formula; symmetry; functional; E_f [eV per atom]
MoTcBr7; P-1, #2; r2SCAN+rVV10; -0.62
ScRuSn2; Cmcm, #63; r2SCAN; -0.46